Within PBE, Pt2NiCuAl4 [Amm2] is found to have a lattice constant a of 3.152 Å, a b-axis lattice constant of 5.928 Å, a cell parameter along the c axis of 11.79 Å, a density of 9.353 g cm⁻³, a mean NN distance of 2.580 Å and an average distance d_avg from Cu to the 14 nearest atoms of 2.795 Å.

Within LDA, F substituting for O (site 4 of 4) in ScTaO4 [Pc] (12.5% F) is found to have a lattice constant a of 4.993 Å, a b-axis lattice constant of 5.027 Å, a cell parameter along the c axis of 5.163 Å, a mean distance between the dopant and its 3 nearest neighbours of 2.141 Å and a per-atom volume change ΔV/V0 of 1.845 %.

Within PBEsol, a Fe-on-Co substitution in cobalt monoboride (CoB) [Pnma, orthorhombic] (1 in 16) is found to have a lattice constant a of 5.083 Å, a b-axis lattice constant of 3.052 Å, a cell parameter along the c axis of 3.881 Å, a mean distance between the dopant and its 7 nearest neighbours of 2.080 Å and a per-atom volume change ΔV/V0 of 0.099 %.

Within PBEsol, a Co-on-Cu substitution in Ga3CuLa [I4mm, tetragonal] (1 in 5) is found to have a lattice constant a of 4.244 Å, a cell parameter along the c axis of 10.29 Å, a mean distance between the dopant and its 5 nearest neighbours of 2.351 Å and a per-atom volume change ΔV/V0 of -0.215 %.

Within PBEsol, Al substituting for Ga (site 1 of 5) in Ga5P2As3 [Cm] (1 in 15) is found to have a lattice constant a of 6.823 Å, a b-axis lattice constant of 3.941 Å, a cell parameter along the c axis of 16.23 Å, a mean distance between the dopant and its 4 nearest neighbours of 2.411 Å and a per-atom volume change ΔV/V0 of 0.118 %.

Within r2SCAN, a C-on-O substitution in Hf6O [P-31c, trigonal] (12.5% C) is found to have a lattice constant a of 5.554 Å, a cell parameter along the c axis of 10.22 Å, a mean distance between the dopant and its 6 nearest neighbours of 2.257 Å and a per-atom volume change ΔV/V0 of 0.394 %.

Within r2SCAN, a Ge-on-P substitution in aluminum thiophosphate (AlPS4) [I-4, tetragonal] (20% Ge) is found to have a lattice constant a of 5.549 Å, a cell parameter along the c axis of 8.903 Å, a mean distance between the dopant and its 4 nearest neighbours of 2.211 Å and a per-atom volume change ΔV/V0 of 0.701 %.

Within rev-vdW-DF2, a P-on-S substitution in Sn3S2Se4 [P-3m1, trigonal] (25% P) is found to have a lattice constant a of 3.857 Å, a cell parameter along the c axis of 17.37 Å, a mean distance between the dopant and its 3 nearest neighbours of 2.542 Å and a per-atom volume change ΔV/V0 of -0.979 %.